Computed values

When an atomically thin sheet of trigonal Hf$_{2}$S$_{3}$Se in P$\bar{3}$m1, trigonal (2 layers) is calculated with optB86b-vdW, the calculated band gap E$_{g}$ is 0.8 eV. We ran LDA on MoWVReTe8 in Cm (remark: doubtful: it includes the strain energy of another functional's geometry) and found that its ΔH$_{mix}$ relative to Mo$_{2}$VReTe$_{8}$ (Imm2) and W$_{2}$VReTe$_{8}$ (Imm2) is -0.621 meV atom⁻¹.